DFT (LDA) gives Sr2MnNbO6 [I4/m] (remark: doubtful: it includes the strain energy of another functional's geometry) a total energy with respect to the Fm-3m structure of -3.15 meV per atom.